SG4 predicts that the (101) face of RhIrTi4 in No. 123 (5.8 Å film) has an E_vac − EF of 3.2 eV. HSE gives the (110) surface of Ti2MnIn in P4/mmm (4.3 Å film) an E_vac − EF of 4.4 eV. HSE gives a (100) film of MgYAl4 (about 9 Å thick ({11-20} on the underlying hexagonal axes), with Ag for the outermost Mg) an E_vac − EF of 4.0 eV. BEEF-vdW predicts that the (001) face of Mo5WNb6 in No. 71 (6.8 Å film) has an E_vac − EF of 4.7 eV. GGA-PBEsol gives the (11-20) face of WNb2CN2 in No. 187 (8.8 Å film) an E_vac − EF of 4.3 eV. r2SCAN+SOC predicts that the (10-10) face of IrLa in No. 194 (11.5 Å film) has an E_vac − EF of 2.1 eV. HSE12s+SOC gives the (100) face of GaZn2Ti3 in No. 65 (7.9 Å film) an E_vac − EF of 4.1 eV. LDA predicts that a (110) film of Sc2HfGa (about 9 Å thick (on the ordered crystal's own axes)) has an E_vac − EF of 3.9 eV. GGA-PBEsol predicts that the (101) surface of CaZn4Al2 in I4/mmm (4.1 Å film) (remark: doubtful) has an E_vac − EF of 4.5 eV. HSE predicts that the (11-20) face of RuLiO3 in No. 167 (7.6 Å film) has an E_vac − EF of 5.7 eV. HSE predicts that the (010) face of NbTi5 in No. 38 (8.2 Å film) has an E_vac − EF of 3.3 eV. SCAN+rVV10 predicts that the (110) face of Pt2HfMgSb2 in No. 122 (11.1 Å film) has an E_vac − EF of 4.3 eV. GGA-PBEsol predicts that the (100) face of Ni7Ge2Si in No. 139 (3.6 Å film) has an E_vac − EF of 4.8 eV. GGA-PBEsol predicts that a (11-20)-oriented film of Al6Cu3Ir (about 8 Å thick, with Co for the outermost Al) has an E_vac − EF of 4.6 eV. r²SCAN predicts that the (101) surface of WCo5Al4 in P4/mmm (10.9 Å film) has an E_vac − EF of 3.9 eV. GGA-PBEsol gives the (100) face of Cu2NiMn in No. 119 (7.2 Å film) an E_vac − EF of 4.5 eV. rev-vdW-DF2 predicts that an isolated sheet of SnNbSe4 in No. 12 (1 layer) (remark: doubtful) has an E_vac − EF of 5.6 eV. GGA-PBEsol gives the (001) face of NbGe in No. 198 (12.7 Å film) an E_vac − EF of 4.2 eV. GGA-PBEsol predicts that the (101) face of Ag4CoSc5 in No. 123 (9.6 Å film) has an E_vac − EF of 3.6 eV. r2SCAN+SOC gives the (001) face of Mo2TaTi in No. 63 (6.7 Å film) an E_vac − EF of 4.7 eV. GGA-PBEsol predicts that the (101) face of AgPd4Ca5 in No. 123 (3.4 Å film) has an E_vac − EF of 3.1 eV. LDA gives an isolated sheet of TaHfS2Se2 in No. 8 (1 layer) (remark: doubtful) an E_vac − EF of 5.2 eV. BEEF-vdW predicts that the (110) face of RhIrFeSc in No. 216 (4.4 Å film) has an E_vac − EF of 4.1 eV. HSE gives the (10-10) face of Ti3Zr3Ge2Si in No. 189 (18.2 Å film) an E_vac − EF of 3.5 eV. GGA-PBEsol gives the (001) face of OsSbTe in No. 14 (9.2 Å film) an E_vac − EF of 4.7 eV. vdW-DF3-opt1 gives the (11-20) face of InSc4C2S in No. 187 (6.7 Å film) an E_vac − EF of 3.3 eV. r²SCAN gives the (010) face of CoRh2W in No. 40 (9.2 Å film) (remark: doubtful) an E_vac − EF of 4.9 eV. HISS gives the (110) face of Zr2ScMg in No. 25 (7.7 Å film) an E_vac − EF of 4.0 eV. r²SCAN predicts that an I_{Se} center (next to 1 Nb and 2 Zr) in a sheet of NbZr2Se6 (1 in 18) (remark: doubtful) has an E_vac − EF of 5.0 eV. r²SCAN gives the (110) surface of Co4Ni in I4/m (7.7 Å film) an E_vac − EF of 4.3 eV. GGA-PBEsol gives the (010) face of SnCdPbTe3 in No. 44 (12.6 Å film) an E_vac − EF of 4.3 eV. r²SCAN predicts that the (100) face of ZnNiRhTa in No. 119 (5.8 Å film) has an E_vac − EF of 4.5 eV.